Simulation summary

monoclinic EuKS4Si (P2_1, #4)
functional: rev-vdW-DF2
total magnetic moment per atom: 0.9 μB/atom

hexagonal AgGeYb (P-62m, #189)
functional: optB88-vdW
elastic constant C33: 94.4 GPa
elastic constant C44: 47.5 GPa
elastic constant C66: 27.5 GPa
measured: C33 39.7 GPa (hexagonal, single crystal, 4.2 K, zero field, ultrasonic phase comparison), C44 34.4 GPa (single crystal, 4.2 K, zero magnetic field, ultrasonic phase comparison), C66 25 GPa (ZrNiAl type, single crystal, 4.2 K, ultrasonic phase comparison)